Q: What does DFT-PBEsol give for a neutral Ge vacancy (site 1 of 5) in Ge5Si9 (space group P1) (28-atom cell)?
A: The computed energy separation between the highest filled and lowest empty states is 0.000 eV.

Task: estimate the hybrid DFT (HSE06) result for a Se substitutional on S in Sn2STe (space group R-3m) (1 in 7).
Answer: computed energy separation between the highest filled and lowest empty states 0.000 eV

Q: What does PW91 give for a Be substitutional on Al (next to 4 As) in Al3As2Sb (space group P3m1) (16.7% Be)?
A: The computed energy separation between the highest filled and lowest empty states is 0.000 eV.

Q: What does HSEsol give for N substituting for O (site 8 of 8) in Hf3ZrO8 (space group P1) (1 in 16)?
A: The computed energy separation between the highest filled and lowest empty states is 2.645 eV, the net magnetic moment of the simulation cell (spin only) is 1 Bohr magnetons and the largest atomic spin magnetic moment is 0.650 Bohr magnetons.